Simulation summary

the reaction RuO(C6H6)* → Ru(C6H6)* + O* on Ru(10-11)
functional: harmonic transition-state theory on rev-vdW-DF2
remark: this method missed its lab check on barriers; close to its periodic image, so may depend on the cell's size
200 °C forward rate constant, log10(k/s⁻¹): 9.4
300 °C forward rate constant, log10(k/s⁻¹): 10.0
400 °C forward rate constant, log10(k/s⁻¹): 10.4
log10 of the reverse reaction rate per site in s⁻¹ at unit coverages and 300 °C: 7.4